Computed values

| Formula | Case | Theory | Remark | Result |
|---|---|---|---|---|
| homogeneous gas-phase protolytic reaction between SiF4 and HI producing SiF3I and HF | - | ωB97X-D3(BJ) | - | Si–I internuclear separation for the new bond in the first-listed product 2.37 Å; Mayer's bond order for the new silicon-iodine bond in the first-listed product 1.26; q_Hirshfeld(Si) in product 1 0.53 e; new H–F bond length in the second product 0.93 Å; Mayer bond order between the newly bonded H and F atoms in the second product 0.97 |
| (0001) surface of β-Si3N4 terminated by OH (6.0 nm⁻²) and NH (6.0 nm⁻²) | etch step (*N)2(*NH)SiF + HCl(g) → (*N)2SiClF···*NH2 (HCl adding across the Si-N back bond (to *NH)), cell area 1.50 nm² | r²SCAN+rVV10 | the surface is metastable, as it has a lower form | zero-point contribution to the activation barrier measured from the adsorbed reactant 0.12 eV; ZPE(TS) − ZPE(separated reactants) 0.16 eV; zero-point energy term in the adsorption energy of the pre-reaction complex 0.04 eV; ZPE(product) − ZPE(separated reactants) 0.17 eV |
| the (130) twin boundary in C54 TiSi2 | with a the shortest axis and c the longest | PBEsol + Landauer transport | the same calculation in r2SCAN missed its lab check on pure metals' clean boundaries | ASR (area-specific resistance) 2.02 fΩ m²; average reflection probability R 55.7 %; Landauer conductance per unit area 0.2762 ×10¹⁵ S/m² |
| SiH2Cl2(a) → SiH2Cl(a) + Cl(a) on the Mo(111) facet | - | harmonic transition-state theory on optB88-vdW//rev-vdW-DF2 | the same calculation in rev-vdW-DF2 missed its lab check on barriers; it probably has a faster way to split | lg(k_fwd/s⁻¹) at 200 °C 11.9; lg(k_fwd/s⁻¹) at 300 °C 12.1; lg(k_fwd/s⁻¹) at 400 °C 12.2; lg(k_rev/s⁻¹) at 300 °C, site-normalised, unit coverages -5.9; log10 of the reactive uptake coefficient per gas-surface collision at T = 300 °C 0.0 |
| Mo_2 cluster on monolayer MoS2 | lowest-energy structure found, unreacted with the surface | PBEsol | the same calculation in r2SCAN+rVV10 missed its lab check; rests on an intact structure that is metastable against reacting with the surface | energy per atom to break the cluster up completely into isolated adatoms on the surface 1.14 eV; reaction energy for cluster(N) → cluster(N−1) + isolated adatom, all adsorbed 2.27 eV; E_f/atom, referenced to the bulk metal 4.00 eV; Eb = (E_slab + n E_atom − E_cluster/slab)/n 3.12 eV |
| bare Ru(0001) | Ru atom (in C8H10ORu; bonded to 7 C, and to 3 Ru of the surface) of reacted RuCpEt(CO)2 (split into C8H10ORu (on Ru) and CO (on Ru)), coverage 0.99 per nm² | r²SCAN+rVV10 | other products may be lower | shortest Ru–C bond length 1.93 Å; d_max(Ru–C) 2.30 Å; shortest bond length Ru-Ru (to the surface) 2.58 Å; longest bond length Ru-Ru (to the surface) 2.85 Å; height above the topmost non-hydrogen atom of the adsorbate-free surface 2.3 Å |
| amorphous gallium zinc oxide with an atomic Ga:Zn ratio of 1:5 | O atom (bonded to 4 Zn; 2.81 Å from the defect) at an O vacancy (charge 0; the missing O was bonded to 2 Ga and 1 Zn; nearest metals Ga at 1.4 Å, Ga at 1.6 Å, Zn at 1.7 Å, Zn at 3.3 Å and Zn at 3.4 Å) | LAK on r²SCAN geometries | such values missed their lab check; a learned potential made the glass | ¹⁷O quadrupolar coupling constant C_Q 1.56 MHz |
| gas-phase dissociation HfCl2(OMe) → HfCl2 + OCH3 | - | B2GP-PLYP-D3(BJ)//ωB97X-D3(BJ) | not checked against measurements; spin-contaminated | bond dissociation energy at 0 K 5.37 eV |
| gaseous MoO2(NH2)2⁻ | doublet, anion of: diamidodioxomolybdenum | ωB97X-D3(BJ) | - | distance from central Mo to ligand O 1.723 Å; distance from central Mo to ligand N 2.029 Å; θ_N-Mo-N 86 deg; smallest N–Mo–O bond angle 112 deg; maximum N-Mo-O angle 114 deg; θ_O-Mo-O 116 deg |
| (111) surface of TiN with a full oxygen overlayer where the next nitrogen layer would lie and hydrogen on every third oxygen atom | N atom (in H5N2, which has no bond to the surface; bonded to 2 H and N; donating an H bond to O) of reacted N2H4 (turned into H5N2 (with H from the slab, with no bond to the surface)), adsorbed at an areal density of 1.08/nm² | r²SCAN+rVV10 | an idealized termination; other products may be lower | shortest N–H bond length 1.02 Å; d_max(N–H) 1.03 Å; interatomic distance between bonded N atoms 1.45 Å; H···O hydrogen-bond length (as donor) 1.91 Å; height above the topmost non-hydrogen atom of the adsorbate-free surface 2.6 Å |
| Ce-doped t-ZrO2 (P42/nmc, 6.25% Ce on cation sites) | polar-phase (001) in-plane lattice, ε∥ = -2%, this phase in its lowest-energy epitaxial orientation, single quasirandom Zr30Ce2O64 supercell | r²SCAN+rVV10 | not checked against measurements | tr(ε∞)/3 5.25 |
| HBr adsorbed on bare Ti(0001) | coverage 0.84 per nm², intact | r²SCAN+rVV10 | the slab's magnetism is unchecked; the slab's magnetism is probably much exaggerated; at best metastable, as a reacted form is lower in r2SCAN+rVV10 | work function shift upon adsorption -0.38 eV; adsorbate spin magnetic moment from Hirshfeld partitioning (absolute value) 0.23 Bohr magnetons |
| Si(OEt)4 adsorbed on bare Co(0001) | coverage 0.68 per nm², intact | rev-vdW-DF2 | - | d_min(O_ads-Co_surf) 2.27 Å |
| Pt(CH2) adsorbate on Pt(111) | - | optB88-vdW//rev-vdW-DF2 | the same calculation in rev-vdW-DF2 missed its lab check | formation energy w.r.t. Pt(s) + CH4(g) + H2(g) 1.59 eV |
| CrB-type HfAl | monocrystalline with (010) top facet, current flow along [100], zero surface specularity | r²SCAN + a Boltzmann size-effect model | not checked against measurements; its bulk resistivity comes from a calculation that missed its lab check | electrical resistivity as a 5 nm thin film at 295 K 18.2 uOhm cm; electrical resistivity as a 10 nm thin film at 295 K 16.1 uOhm cm; electrical resistivity as a 20 nm thin film at 295 K 15.1 uOhm cm |
| gaseous SeH(OtBu) | name: (tert-butoxo)hydridoselenium | binary-encounter-Bethe (BEB) theory on Hartree-Fock orbitals with an ωB97M-V threshold | not checked against measurements | Maxwellian-averaged ionization rate coefficient at an electron temperature of 2 eV 4.3e-16 m³/s; Maxwellian-averaged ionization rate coefficient at an electron temperature of 3 eV 3.2e-15 m³/s; Maxwellian-averaged ionization rate coefficient at an electron temperature of 5 eV 2e-14 m³/s; Maxwellian-averaged ionization rate coefficient at an electron temperature of 10 eV 1.1e-13 m³/s |